- C2 Ge1 Pb3 Si14 in Pm: HSE06 (remark: doubtful: it includes the strain energy of another functional's geometry) Ge2Si7C–Pb2Si7C mixing energy (R3m endmembers as reference) 28.78 meV atom⁻¹